Calculated properties

With r²SCAN, we obtain for TbPS (space group Pnma, no. 62) an average net Bader charge per Tb atom of 1.87 e, an average net Bader charge per P atom of -0.57 e and an average net Bader charge per S atom of -1.30 e.
With r2SCAN+U, we obtain for Ba₃Cr₂ZrO₉ (space group C2, no. 5) a modulus of elasticity in shear of 103 GPa, a Young's modulus (Y) of 253 GPa, a Poisson's ratio ν of 0.22, a crystallographic density Dx of 6.42 g cm⁻³, a bulk modulus of 151 GPa and a universal anisotropy index (5G_V/GR + KV/KR − 6) of 0.10.